DFT results

- niobium pentoxide [P-1], under 12 GPa pressure: HSE06+D3 conduction-band effective mass 1.25 mₑ [measured: Nb2O5 (α): electron mass = 4 m_e (oxygen-deficient, n-type, Seebeck effect)]
- TiPdNiAl [P-6m2], (10-10) in-plane biaxial strain of +2%, no out-of-plane cell relaxation: PET-OMat-S (machine-learned potential) strain energy 11.67 meV per atom, average in-plane stress (tensile positive) 6.081 GPa